formula; symmetry; system; theory; length of the most stretched Mo–Mo bond at 12.5% tensile strain [Å]; length of the most stretched Mo–Mo bond at 15% tensile strain [Å]; length of the most stretched Mo–Mo bond at 17.5% tensile strain [Å]; length of the most stretched Mo–Mo bond at 20% tensile strain [Å]; length of the most stretched Mo–Mo bond at 22.5% tensile strain [Å]; length of the most stretched Mo–Mo bond at 25% tensile strain [Å]
Mo; Im-3m; under a constant hydrostatic pressure of 4 GPa, in tension along [111], other stresses relaxed, stress and strain counted from the hydrostatic state; DFT (r2SCAN); 3.056; 3.124; 3.191; 3.259; 3.327; 3.395